Calculated properties

Task: estimate the r2SCAN+rVV10 result for the band of the antisymmetric Mo-Cl stretch of Cl bonded to Mo (the lower in wavenumber of 2 such; one mode per cell) at the reacting site before the step O-MoCl4* + NH3 → O-MoCl3(NH2)* + HCl (earlier: MoCl5 binds at O-H and loses Cl as HCl) on α-cristobalite SiO2(101) with 4.9 single silanols per nm² (1.6 nm² cell) (remark: not checked against measurements; less sure, as it couples to atoms that were held).
Answer: infrared intensity (per cell, field normal to the surface) 6.4 km/mol

Q: What does DFT (PBEsol) give for the band of the bend of SiH bonded to three Si (2 modes per cell) at the reacting site before the step SbH3(g) → SbH2* + H* (at two bonded surface atoms (bare Si and bare Si)) on otherwise H-terminated Si(110) (1.3 nm² cell) (remark: not checked against measurements; rough, from few k-points)?
A: The infrared intensity (per cell, summed over both in-plane directions) is 550 km/mol.

Task: estimate the DFT (PBEsol) result for the band of the symmetric N-H stretch of weakly hydrogen-bonded NH2 bonded to Si (one mode per cell) at the reacting site before the step N-H* + SiH2I2 → N-SiH2I* + HI on NH2/NH-terminated β-Si3N4(0001) (6.0 NH2 nm⁻², 6.0 NH nm⁻²) (1.5 nm² cell) (remark: not checked against measurements; rough, from few k-points).
Answer: infrared intensity (per cell, summed over both in-plane directions) 230 km/mol